Computed values

We ran DFT-r2SCAN on In2Ga2PAs3 in P-4m2 and found that its lattice constant a is 4.121 angstrom and its lattice parameter c is 11.72 angstrom.
When the point defect $\mathrm{Pd_{Ru}}$ in Ru-Co-Cu compound RuCoCu$_2$ in P4/mmm (1/9 substitution) is calculated with DFT-r2SCAN, the lattice constant a is 2.524 angstrom, the lattice parameter c is 7.640 angstrom, the average of the 12 shortest interatomic distances from the doping site is 2.639 angstrom and the relative change in volume per atom is 0.169 %.
We ran DFT-HSE06 on the point defect $\mathrm{Nb_{Ti}}$ in cesium titanium phosphide Cs$_2$TiP$_2$ in Ibam (1/6 substitution) and found that its lattice constant a is 7.775 angstrom, its lattice parameter b is 14.19 angstrom, its lattice parameter c is 6.460 angstrom, its average of the 4 shortest interatomic distances from the doping site is 2.407 angstrom and its relative change in volume per atom is 0.486 %.
We ran DFT-r2SCAN on the hafnium titanium niobium nitride HfTi$_2$NbN$_4$ in P4mm and found that its lattice constant a is 3.094 angstrom and its lattice parameter c is 8.714 angstrom.
When MgSc2Fe in P4/mmm is calculated with DFT-r2SCAN, the lattice constant a is 3.152 angstrom, the lattice parameter c is 7.759 angstrom, the density ρ is 3.662 g cm⁻³, the average nearest-neighbor distance ⟨d$_{NN}$⟩ is 2.794 angstrom and the minimum nearest-neighbour distance is 2.675 angstrom.
We ran DFT-r2SCAN on Rb$_2$NaAsF$_6$ in Fm-3m and found that its lattice constant a is 8.628 angstrom.
When MgCd$_2$S$_2$Te in Cm is calculated with DFT-r2SCAN, the lattice constant a is 7.408 angstrom, the lattice parameter b is 12.78 angstrom, the lattice parameter c is 4.290 angstrom, the density ρ is 4.424 g cm⁻³, the average nearest-neighbor distance ⟨d$_{NN}$⟩ is 2.533 angstrom and the Te–neighbour distance averaged over the 4 closest atoms is 2.786 angstrom.
We ran DFT-r2SCAN on the point defect $\mathrm{Pt_{Ir}}$ (10-fold site) in Zr-Ir-Sn compound ZrIrSn in P-62c (1/12 substitution) and found that its lattice constant a is 7.335 angstrom, its lattice parameter c is 7.439 angstrom, its average of the 10 shortest interatomic distances from the doping site is 2.920 angstrom and its relative change in volume per atom is 0.237 %.